Calculated properties

Task: estimate the r2SCAN result for Th$_{2}$YHO$_{5}$ (P3m1).
Answer: net magnetization 0.0 μB per atom

Q: What does r2SCAN give for SnAuLa (P6$_{3}$mc)?
A: The shear modulus G is 36 GPa and the modulus of elasticity is 94 GPa.